DFT results

Formula	System	Functional	Remark	Result
tetragonal (P42/nmc) Hf0.5Zr0.5O2 with Pb on 6.25% of the cation sites and compensating vacancies on 3.12% of the O sites	stress-free, one quasi-random Hf15Zr15Pb2O62 cell	PBEsol	the same calculation in r2SCAN+rVV10 missed its lab check; the tetragonal cell is distorted, and is tetragonal only on average	tr(ε^S)/3 (static, relative) 29.7; lowest principal static κ at fixed strain 26.5; intermediate principal low-frequency dielectric constant at constant strain, ionic plus electronic 29.3; maximum principal value of the clamped static dielectric tensor (constant strain) 33.2
perovskite SrTiO3 with 1 Zr for Ti in 4 formula units	(111) film clamped to the lattice of SrRuO3, space group P1, pseudocubic axes a ≤ b ≤ c, single domain at 0 K and fixed strain	r²SCAN+rVV10 with PBEsol's Born charges and ε∞	this method missed its lab check; a very soft mode makes the permittivity uncertain normal to the film; functionals disagree over twofold along one direction; for one orientation of the dopants; the cell is polar, so this may be a frozen ferroelectric's response; omits the quantum motion that keeps real SrTiO3 non-polar	average static dielectric constant 265; zero-frequency dielectric constant for E ⊥ film plane 330; static dielectric constant ε0 in the a direction 459; b-axis static k value 283; static permittivity parallel to the c axis 52.1
Si-doped tetragonal Hf0.5Zr0.5O2 (P42/nmc) with 6.25% of the cation sites substituted	polar-phase (001) in-plane lattice, ε∥ = +1%, this phase in its lowest-energy epitaxial orientation, single quasirandom Hf15Zr15Si2O64 supercell	LDA	the same calculation in r2SCAN+rVV10 missed its lab check; the tetragonal cell is distorted, and is tetragonal only on average; linear only in small fields	tr(ε^S)/3 (static, relative) 41.0; clamped out-of-plane static dielectric constant with the c axis lying in the film plane 52.9; lowest principal static κ at fixed strain 20.0; intermediate principal low-frequency dielectric constant at constant strain, ionic plus electronic 28.5; maximum principal value of the clamped static dielectric tensor (constant strain) 74.5
monoclinic (P21/c) ZrO2 with Ce on 6.25% of cation sites, the dopants filling adjacent cation planes in turn, normal to the polar phase's b axis	no applied stress or strain, modeled with a Zr30Ce2O64 cell	r2SCAN	-	tr(ε^S)/3 (static, relative) 21.0; lowest principal static κ at fixed strain 17.5; intermediate principal low-frequency dielectric constant at constant strain, ionic plus electronic 21.9; maximum principal value of the clamped static dielectric tensor (constant strain) 23.6
rutile TiO2 codoped with 1 Sr_Ti and 2 F_O per 16 f.u.	configuration: lowest energy found, geometry: stress-free, space group: P1, axes: ideal rutile with a ≤ b, single domain, 0 K, fixed strain	r²SCAN+rVV10 with PBEsol's Born charges and ε∞	this method missed its lab check; the rutile cell can't hold a distortion that may lower it; undoped rutile TiO2 comes out much too soft	average static dielectric constant 342; static dielectric constant ε0 in the a direction 388; b-axis static k value 408; static permittivity parallel to the c axis 230
tetragonal (P42/nmc) phase of Hf0.5Zr0.5O2 doped with Sc on 12.5% of cation sites, with 3.12% of the O sites vacant for charge compensation	polar-phase (111) in-plane lattice, ε∥ = 0%, this phase in its lowest-energy epitaxial orientation, single quasirandom Hf14Zr14Sc4O62 supercell	r²SCAN+rVV10	this method missed its lab check	tr(ε^S)/3 (static, relative) 47.6; clamped out-of-plane static dielectric constant, with the fourfold axis tilted about 55° from the normal 38.0; lowest principal static κ at fixed strain 20.0; intermediate principal low-frequency dielectric constant at constant strain, ionic plus electronic 48.6; maximum principal value of the clamped static dielectric tensor (constant strain) 74.2
Ti-doped tetragonal Hf0.5Zr0.5O2 (P42/nmc) with 6.25% of the cation sites substituted	polar-phase (111) in-plane lattice, ε∥ = -2%, this phase in its lowest-energy epitaxial orientation, single quasirandom Hf15Zr15Ti2O64 supercell	r²SCAN+rVV10	this method missed its lab check; the tetragonal cell is distorted, and is tetragonal only on average	tr(ε^S)/3 (static, relative) 25.8; clamped out-of-plane static dielectric constant, with the fourfold axis tilted about 55° from the normal 23.3; lowest principal static κ at fixed strain 17.9; intermediate principal low-frequency dielectric constant at constant strain, ionic plus electronic 25.4; maximum principal value of the clamped static dielectric tensor (constant strain) 34.1
rutile TiO2 with 1 Zr for Ti in 8 formula units	(001) film at +2% biaxial strain, space group P1, the ideal rutile cell's axes a ≤ b, single domain at 0 K and fixed strain	PBEsol	the same calculation in r2SCAN+rVV10 missed its lab check; functionals disagree on how polar it is; the cell is polar, so this may be a frozen ferroelectric's response; undoped rutile TiO2 comes out much too soft	average static dielectric constant 177; zero-frequency dielectric constant for E ⊥ film plane 207; static dielectric constant ε0 in the a direction 133; b-axis static k value 191; static permittivity parallel to the c axis 207
polar orthorhombic (Pca21) HfO2 with Ca on 3.12% of the cation sites and compensating vacancies on 1.56% of the O sites	(001) film at +1% biaxial strain, one quasi-random Hf31CaO63 cell	PBEsol	not checked against measurements	tr(ε^S)/3 (static, relative) 23.3; out-of-plane static relative permittivity of the film, strain-clamped 23.6; average high-frequency dielectric constant ε∞ 5.06; clamped static relative permittivity along a (long axis) 20.7; κ along b (static, fixed strain) 25.6; static dielectric constant along the polar c axis at fixed strain 23.6
Pca2₁ HfO2 with In on 6.25% and Nb on 6.25% of the cation sites	σ = 0, single SQS configuration, Hf28In2Nb2O64	LDA	-	tr(ε^S)/3 (static, relative) 21.9; clamped static relative permittivity along a (long axis) 19.7; κ along b (static, fixed strain) 24.3; static dielectric constant along the polar c axis at fixed strain 21.8
P21/c monoclinic phase of ZrO2 with Y dopants on 3.12% of cation sites and V co-dopants on 3.12%	σ = 0, single SQS configuration, Zr30YVO64	LDA	-	tr(ε^S)/3 (static, relative) 20.8; lowest principal static κ at fixed strain 16.6; intermediate principal low-frequency dielectric constant at constant strain, ionic plus electronic 22.0; maximum principal value of the clamped static dielectric tensor (constant strain) 24.0
polar orthorhombic (Pca21) ZrO2	stress-free	LDA	-	tr(ε^S)/3 (static, relative) 24.5; clamped static relative permittivity along a (long axis) 21.3; κ along b (static, fixed strain) 26.8; static dielectric constant along the polar c axis at fixed strain 25.5
tetragonal (P42/nmc) phase of ZrO2 doped with Ba on 3.12% of cation sites, with 1.56% of the O sites vacant for charge compensation	polar-phase (111) in-plane lattice, ε∥ = -2%, this phase in its lowest-energy epitaxial orientation, single quasirandom Zr31BaO63 supercell	r2SCAN	the same calculation in r2SCAN+rVV10 missed its lab check; the tetragonal cell is distorted, and is tetragonal only on average	tr(ε^S)/3 (static, relative) 37.5; clamped out-of-plane static dielectric constant, with the fourfold axis tilted about 55° from the normal 40.2; lowest principal static κ at fixed strain 18.7; intermediate principal low-frequency dielectric constant at constant strain, ionic plus electronic 40.8; maximum principal value of the clamped static dielectric tensor (constant strain) 52.9
tetragonal (P42/nmc) ZrO2 with Ca on 6.25% of the cation sites and compensating vacancies on 3.12% of the O sites	clamped to the polar phase's (111) plane at +2% biaxial strain, in its own lowest orientation, one quasi-random Zr30Ca2O62 cell	r²SCAN+rVV10	this method missed its lab check; the tetragonal cell is distorted, and is tetragonal only on average	tr(ε^S)/3 (static, relative) 33.4; clamped out-of-plane static dielectric constant, with the fourfold axis tilted about 55° from the normal 26.3; lowest principal static κ at fixed strain 23.9; intermediate principal low-frequency dielectric constant at constant strain, ionic plus electronic 28.6; maximum principal value of the clamped static dielectric tensor (constant strain) 47.8
polar orthorhombic (Pca21) ZrO2 with La on 6.25% of the cation sites and F on 3.12% of the anion sites	stress-free, one quasi-random Zr30La2O62F2 cell	HSE06	-	tr(ε^S)/3 (static, relative) 25.8; clamped static relative permittivity along a (long axis) 21.2; κ along b (static, fixed strain) 27.7; static dielectric constant along the polar c axis at fixed strain 28.5
polar Pca2₁ phase of ZrO2 with 6.25 cat.% Si	(001)-oriented film at -2% biaxial strain, single Zr30Si2O64 special quasirandom structure	r²SCAN+rVV10	not checked against measurements	tr(ε^S)/3 (static, relative) 25.8; out-of-plane static relative permittivity of the film, strain-clamped 32.5; average high-frequency dielectric constant ε∞ 4.94; clamped static relative permittivity along a (long axis) 18.9; κ along b (static, fixed strain) 26.0; static dielectric constant along the polar c axis at fixed strain 32.5